Calculated properties

Compound; Space group; Theory; Result
monoclinic Na2Ni(PO4)F; P21/c, #14; r2SCAN+U; "mean Bader basin volume (Na) 8.2 Å³; mean Bader basin volume (Ni) 9.1 Å³; mean Bader basin volume (P) 2.8 Å³; mean Bader basin volume (O) 15.6 Å³; mean Bader basin volume (F) 11.8 Å³"
tetragonal TaNi4P2; P42/mnm, #136; r2SCAN meta-GGA; "mean Bader basin volume (Ta) 13.3 Å³; mean Bader basin volume (Ni) 10.1 Å³; mean Bader basin volume (P) 13.4 Å³"
monoclinic Sr2Co2Ge2C; C2/m, #12; r2SCAN meta-GGA; "mean Bader basin volume (Sr) 18.6 Å³; mean Bader basin volume (Co) 15.0 Å³; mean Bader basin volume (Ge) 25.6 Å³; mean Bader basin volume (C) 14.7 Å³"
orthorhombic Ni6Cu5Sn; Cmmm, #65; r2SCAN meta-GGA; "mean Bader basin volume (Ni) 11.4 Å³; mean Bader basin volume (Cu) 11.0 Å³; mean Bader basin volume (Sn) 14.8 Å³"
hexagonal ordered RbZnSb0.5As0.5; P-6m2, #187; r2SCAN+rVV10; "mean Bader basin volume (Rb) 29.4 Å³; mean Bader basin volume (Zn) 21.7 Å³; mean Bader basin volume (Sb) 42.5 Å³; mean Bader basin volume (As) 38.1 Å³"
orthorhombic LaAlO3; Cmcm, #63; r2SCAN meta-GGA; "mean Bader basin volume (La) 18.6 Å³; mean Bader basin volume (Al) 3.6 Å³; mean Bader basin volume (O) 17.1 Å³"
Tl2PbZrSe4; C2/c; r2SCAN+rVV10; "mean Bader basin volume (Tl) 30.0 Å³; mean Bader basin volume (Pb) 25.1 Å³; mean Bader basin volume (Zr) 13.9 Å³; mean Bader basin volume (Se) 31.5 Å³"
rhombohedral BaCo3V2O8(OH)2; R-3m, #166; r2SCAN+U; "mean Bader basin volume (Ba) 25.6 Å³; mean Bader basin volume (Co) 8.9 Å³; mean Bader basin volume (V) 7.5 Å³; mean Bader basin volume (O) 14.3 Å³; mean Bader basin volume (H) 1.4 Å³"
monoclinic CsNbCl6; C2/c, #15; r2SCAN+rVV10; "mean Bader basin volume (Cs) 35.6 Å³; mean Bader basin volume (Nb) 10.7 Å³; mean Bader basin volume (Cl) 29.7 Å³"
orthorhombic Fe3Ni3Si2; Pmmm, #47; r2SCAN meta-GGA; "mean Bader basin volume (Fe) 10.3 Å³; mean Bader basin volume (Ni) 11.0 Å³; mean Bader basin volume (Si) 12.1 Å³"
orthorhombic CsYbGeTe3; Cmcm, #63; r2SCAN+rVV10; "mean Bader basin volume (Cs) 39.7 Å³; mean Bader basin volume (Yb) 18.2 Å³; mean Bader basin volume (Ge) 21.6 Å³; mean Bader basin volume (Te) 48.8 Å³"
monoclinic Gd4N2Se3; C2/m, #12; r2SCAN meta-GGA; "mean Bader basin volume (Gd) 17.5 Å³; mean Bader basin volume (N) 18.4 Å³; mean Bader basin volume (Se) 35.2 Å³"
monoclinic Y6TeSe3S2; C2/m, #12; r2SCAN meta-GGA; "mean Bader basin volume (Y) 16.2 Å³; mean Bader basin volume (Te) 37.1 Å³; mean Bader basin volume (Se) 32.3 Å³; mean Bader basin volume (S) 28.0 Å³"
orthorhombic Cu2S; Imm2, #44; r2SCAN meta-GGA; "mean Bader basin volume (Cu) 13.2 Å³; mean Bader basin volume (S) 19.0 Å³"
β-NaFeO2; -; r2SCAN+U; "mean Bader basin volume (Na) 8.9 Å³; mean Bader basin volume (Fe) 10.0 Å³; mean Bader basin volume (O) 17.7 Å³"
Chevrel-phase ThMo6S8; -; r2SCAN meta-GGA; "mean Bader basin volume (Th) 21.2 Å³; mean Bader basin volume (Mo) 13.3 Å³; mean Bader basin volume (S) 21.8 Å³"